Calculated properties

Calculations on monoclinic Ta2Cr2C3 (C2/m, No. 12) with DFT (r2SCAN) yield an atomic volume of 11.1 Å^3/atom.